According to r²SCAN, AlHf2N MAX phase has an interband ε2 at 3 eV of 18 and an interband ε2 at 5 eV of 7.2.
According to r2SCAN+rVV10, monoclinic La2SrBaSe4 (P2/m) has a Ba 5d projected DOS at the Fermi level (states/eV per Ba atom) of 0.49, a Sr 4d projected DOS at the Fermi level (states/eV per Sr atom) of 0.33, a La 5d projected DOS at the Fermi level (states/eV per La atom) of 0.99, a La 4f projected DOS at the Fermi level (states/eV per La atom) of 0.16 and a Se 4p projected DOS at the Fermi level (states/eV per Se atom) of 0.057.
According to r²SCAN, monoclinic Hg2K3SbO6 (C2/m) has a number of electrons in occupied 5p states per Sb atom of 1.1, a centre of gravity of the occupied Sb 5p states with respect to the top of the valence band of -4.14 eV, a number of electrons in occupied 2p states per O atom of 5.1 and a centre of gravity of the occupied O 2p states with respect to the top of the valence band of -2.17 eV.
At the r²SCAN level, monoclinic Rh2Na2GeSe6 (C2/m) shows a conduction-band effective mass of 1.10 m_e.
At the r²SCAN level, SrLaIn (Pnma) shows a color coordinate L* of 79, an a* coordinate in CIELAB color space of -1, a b* coordinate in CIELAB colour space of 5 and a C*ab of 5.
According to r2SCAN+rVV10, CsBaYCl6 (P-31c) has a hole effective mass in the ab plane of 19 m_e and an effective mass of holes in the c direction of 8.7 m_e.
At the r²SCAN level, monoclinic Np2ScBa3O9 (Cm) shows a conduction-band density-of-states effective mass of 7.2 m_e, an effective density of states for electrons at T = 300 K of 4.9e+20 per cm³, a splitting between the lowest CB and the next like-spin CB of 0.01 eV, an absolute energy difference between the majority- and minority-spin conduction band edges of 0.45 eV, a valence-band hole effective mass of 15 m_e and a hole density-of-states effective mass of 8.3 m_e.
At the r²SCAN level, monoclinic LaAsO3 (P21/m) shows a number of electrons in occupied 5d states per La atom of 1.1, a centre of gravity of the occupied La 5d states with respect to the top of the valence band of -3.45 eV, a number of electrons in occupied 4f states per La atom of 0.2, a centre of gravity of the occupied La 4f states with respect to the top of the valence band of -2.45 eV, a number of electrons in occupied 4s states per As atom of 1.2 and a centre of gravity of the occupied As 4s states with respect to the top of the valence band of -7.41 eV.